DFT results

At the HSE06 hybrid DFT level, Ca2SrSbO6 (#1) shows a calculated E_g of 1.98 eV.
At the HSE06 hybrid DFT level, HoSm2Rb3Te6 (#12) (remark: 4f levels left out) shows a calculated E_g of 1.92 eV.
According to HSE06 hybrid DFT, V2PbCs2O7 (#166) has a calculated E_g of 4.45 eV.
According to HSE06 hybrid DFT, AgAsSe2 (#148) has a calculated E_g of 1.66 eV. In experiments on AgAsSe2 (rocksalt (B1), Fm-3m), the band gap is 0.9 eV.
According to r²SCAN+U, Na2BaWF8 (P-1) has a calculated E_g of 2.55 eV.
At the r²SCAN+U+rVV10 level, Rb2CuVBr6 (P-3m1) shows a calculated E_g of 0.00 eV.
According to HSE06 hybrid DFT, KLi2LaCl6 (R3) has a calculated E_g of 6.36 eV.
According to HSE06 hybrid DFT, NaSrPS4 (P21/m) has a calculated E_g of 3.45 eV.